Computed values

Within HSE06, SeO<sub>2</sub> (P4<sub>2</sub>/mbc, No. 135) is found to have a calculated bandgap energy of 5.1 eV.
Sc<sub>4</sub>RhPt<sub>2</sub>Zn (R-3m, No. 166) was studied in r²SCAN, where its calculated bandgap energy equals 0.0 eV.
Within HSE06, Ba<sub>2</sub>CaCrO<sub>6</sub> (Fm-3m, No. 225) is found to have a calculated bandgap energy of 1.6 eV.
Within HSE06, Sm<sub>3</sub>FeAlS<sub>7</sub> (P6<sub>3</sub>, No. 173) (remark: 4f levels left out) is found to have a calculated bandgap energy of 2.5 eV.
LiBiBr<sub>4</sub> (C2/m, No. 12) was studied in HSE06, where its calculated bandgap energy equals 3.0 eV.
Within HSE06, Li<sub>3</sub>YPu<sub>2</sub>S<sub>6</sub> (C2/m, No. 12) is found to have a calculated bandgap energy of 2.4 eV.
Within HSE06, MgNi(TeO<sub>3</sub>)<sub>2</sub> (C2/c, No. 15) is found to have a calculated bandgap energy of 3.8 eV.
Within HSE06, Mg2Ni4C (I41/amd) is found to have a calculated bandgap energy of 0.0 eV.
Within HSE06, Pt<sub>5</sub>InP (P4/mmm, No. 123) is found to have a calculated bandgap energy of 0.0 eV.
Within HSE06, bixbyite In2O3 (Ia-3) is found to have a calculated bandgap energy of 2.6 eV. Experiment gives In2O3 (Ia-3) an optical gap of 3.75 eV (direct, undoped).
Within r²SCAN, Ba<sub>2</sub>Pt<sub>3</sub>AuIn<sub>4</sub> (P-4m2, No. 115) is found to have a calculated bandgap energy of 0.0 eV.
Y5Sb4As (I4/mmm) was studied in HSE06, where its calculated bandgap energy equals 0.0 eV.